compound  method  calculated density [g/cm^3]  ΔE vs. competing phases [meV per atom]  cohesive energy per atom [eV per atom]  electronic DOS g(E_F) [per eV per atom]  experimental value
skutterudite As3Co  GGA-PBE  6.68  -62  3.78  0.00  density = 6.73 g/cm³ (skutterudite)